Simulation summary

With HSE06, we obtain for C replacing S adjacent to Re replacing Mo in 2H-moly disulfide [P63/mmc, No. 194] (2H, expt. lattice constants, q = +1, Cs defect symmetry) a C–Re bond length at the defect of 2.000 angstrom.